DFT results

r²SCAN+U and HSE06 run on YBiFe2O6 (space group R3) finished: maximum thickness-shear electromechanical coupling coefficient k² = 7.5 %, largest effective transverse piezoelectric coefficient of a clamped film = 0.98 C/m2, highest figure of merit for piezoelectric energy harvesting = 2.9 GPa
r²SCAN+rVV10 and r²SCAN run on Ga3AsTe2Se (space group Cm) finished: maximum thickness-shear electromechanical coupling coefficient k² = 0.9 %, largest effective transverse piezoelectric coefficient of a clamped film = 0.12 C/m2, highest figure of merit for piezoelectric energy harvesting = 0.13 GPa
r²SCAN+rVV10 and r²SCAN run on BaZnGeSe4 (space group Ama2) finished: maximum thickness-shear electromechanical coupling coefficient k² = 1.2 %, largest effective transverse piezoelectric coefficient of a clamped film = 0.14 C/m2, highest figure of merit for piezoelectric energy harvesting = 0.27 GPa
DFT-r2SCAN run on Al10Si2O19 (space group Pm) finished: maximum thickness-shear electromechanical coupling coefficient k² = 2.1 %, largest effective transverse piezoelectric coefficient of a clamped film = 0.37 C/m2, highest figure of merit for piezoelectric energy harvesting = 2.5 GPa
DFT-r2SCAN run on BaSnTeO6 (space group P312) finished: maximum thickness-shear electromechanical coupling coefficient k² = 0.7 %, largest effective transverse piezoelectric coefficient of a clamped film = 0.26 C/m2, highest figure of merit for piezoelectric energy harvesting = 0.77 GPa
r²SCAN+U run on Bi3CoO7 (space group Ama2) finished: maximum thickness-shear electromechanical coupling coefficient k² = 2.0 %, largest effective transverse piezoelectric coefficient of a clamped film = 0.60 C/m2, highest figure of merit for piezoelectric energy harvesting = 1.2 GPa
DFT-r2SCAN run on YScIn2O6 (space group R3) finished: maximum thickness-shear electromechanical coupling coefficient k² = 0.5 %, largest effective transverse piezoelectric coefficient of a clamped film = 0.42 C/m2, highest figure of merit for piezoelectric energy harvesting = 1.4 GPa
r²SCAN+rVV10 and r²SCAN run on ordered Ba0.5Sr0.5Se0.5S0.5 (space group R3m) finished: maximum thickness-shear electromechanical coupling coefficient k² = 0.0 %, largest effective transverse piezoelectric coefficient of a clamped film = 0.04 C/m2, highest figure of merit for piezoelectric energy harvesting = 0.01 GPa
DFT-r2SCAN run on InAl2P3 (space group Cc) finished: maximum thickness-shear electromechanical coupling coefficient k² = 0.0 %, largest effective transverse piezoelectric coefficient of a clamped film = 0.03 C/m2, highest figure of merit for piezoelectric energy harvesting = 0 GPa
r²SCAN+U and HSE06 run on Mn6OF11 (space group Cm) finished: maximum thickness-shear electromechanical coupling coefficient k² = 1.5 %, largest effective transverse piezoelectric coefficient of a clamped film = 0.39 C/m2, highest figure of merit for piezoelectric energy harvesting = 1.8 GPa
r²SCAN+rVV10 and r²SCAN run on ordered ZnSnAs1.5P0.5 (space group C2) finished: maximum thickness-shear electromechanical coupling coefficient k² = 0.0 %, largest effective transverse piezoelectric coefficient of a clamped film = 0.08 C/m2, highest figure of merit for piezoelectric energy harvesting = 0 GPa
r²SCAN+U and HSE06 run on MnIn2GaO6 (space group P1) finished: maximum thickness-shear electromechanical coupling coefficient k² = 4.7 %, largest effective transverse piezoelectric coefficient of a clamped film = 0.83 C/m2, highest figure of merit for piezoelectric energy harvesting = 5.1 GPa